Computed values

At the HSE06-D3(BJ)//r2SCAN+rVV10 level, a neutral Sb atom on Si's site in H-covered Si(001)-2×1, strained by −3.0% in its plane (2.22 nm² cell) (remark: r2SCAN+rVV10 missed its lab check; a state is metallic, and so sensitive to the k-mesh; its electronic state is in doubt) shows a segregation energy from the ninth atomic layer to the top atomic layer (negative if favourable) of 0.44 eV, a segregation energy from the ninth atomic layer to the second atomic layer (negative if favourable) of 0.10 eV, a segregation energy from the ninth atomic layer to the third atomic layer (between the dimer rows) (negative if favourable) of 0.07 eV, a segregation energy from the ninth atomic layer to the third atomic layer (under a dimer row) (negative if favourable) of 0.13 eV, a segregation energy from the ninth atomic layer to the fourth atomic layer (between the dimer rows) (negative if favourable) of -0.03 eV and a segregation energy from the ninth atomic layer to the fourth atomic layer (under a dimer row) (negative if favourable) of 0.15 eV.